{"formula": "ZnMg2Te3", "sg": "Cc, monoclinic", "case": "point defect Fe_i", "xc": "r²SCAN+rVV10", "interstitial iron binding energy [eV]": -3.07, "volume change on inserting one Fe atom [Å³]": 9.4, "M_tot(host cell + one Fe atom) − M_tot(host cell) [μB]": 2}
{"formula": "Ag7MgP8O28", "sg": "C2, monoclinic", "xc": "r2SCAN", "remark": "the magnetic order is undecided", "largest atomic magnetic moment [μB]": 0.46, "volume magnetization μ0M [T]": 0.02}
{"formula": "Sr2SnO4", "sg": "Cmce", "case": "(010) surface", "xc": "r2SCAN", "ionization potential [eV]": 4.32}
{"formula": "Ga8Ge", "sg": "I4/mmm, tetragonal", "xc": "r2SCAN", "heat of formation [eV per atom]": 0.18}
{"formula": "(001) AlNi3La3 surface", "sg": "Cmcm, orthorhombic", "case": "spin polarization neglected", "xc": "r2SCAN", "specific surface energy [J m⁻²]": 0.92}
{"formula": "(201) GaFeMn surface", "sg": "Pnma, orthorhombic", "xc": "r2SCAN", "specific surface energy [J m⁻²]": 1.69}
{"formula": "RbAs", "sg": "P2_12_12_1, orthorhombic", "xc": "r2SCAN", "shear modulus of elasticity [GPa]": 8, "E-modulus [GPa]": 20}
{"formula": "(10-1) Bi4As3S surface", "sg": "Pm, monoclinic", "xc": "r²SCAN+rVV10", "specific surface energy [J m⁻²]": 0.43}
{"formula": "(001) Cd3Zr2 surface", "sg": "I4/mmm, tetragonal", "case": "slab: large", "xc": "r2SCAN", "adsorption energy E_ads of H at the r2SCAN level [eV]": 0.13, "ΔE_ads(OH) at the r²SCAN level [eV]": -0.142, "r²SCAN adsorption energy difference ΔE_H − ΔE_OH [eV]": 0.27}
{"formula": "FeNb8Ti7C16", "sg": "P-1, triclinic", "case": "spin polarization neglected", "xc": "r2SCAN", "heat of formation [eV per atom]": -0.70}
{"formula": "Ga", "sg": "Cmce, orthorhombic", "measured": "mean surface energy 0.767 J/m² (283 to 293 K)", "xc": "r2SCAN", "weighted surface energy of the Wulff shape [J m⁻²]": 0.734, "area fraction of the dominant facet family in the Wulff shape [%]": 26, "particle flatness (Wulff model)": 1.24, "degree of elongation of the equilibrium particle shape": 1.02, "particle sphericity from the Wulff construction": 0.95, "energy of formation of a 5 nm nanocrystal [eV per atom]": 0.112}
{"formula": "La2Mg5Zn12", "sg": "R-3m", "xc": "r²SCAN+rVV10", "volume per atom [Å³/atom]": 17.9}